Simulation summary

| Crystal | Space group | Functional | Lattice thermal conductivity estimated with the Slack equation at 300 K [W/m-K] |
|---|---|---|---|
| Ba2Sc2O5 | Pbam | Slack's formula on r2SCAN+rVV10's elastic constants | 5.1 |